Simulation summary

With r²SCAN, we obtain for B_i at the Σ9(114)[1-10] STGB in bcc Mo (one B atom per 0.21 nm² of boundary, pulled along its normal at 0 K with the lateral lattice held, 36-site bicrystal 4.5 Å across at its narrowest with boundaries 14 Å apart, strain counted from the clean bicrystal's length) a distance between the Mo-Mo neighbours that the load stretches most (at the highest stress) of 3.82 Å, a radius of the largest void, to the nearest nucleus (at the highest stress) of 2.2 Å and a largest lateral slip between neighbouring atoms (at the highest stress) of 0.2 Å.